When BaSrAuSb in F-43m is calculated with r2SCAN, the bulk modulus K is 37 GPa.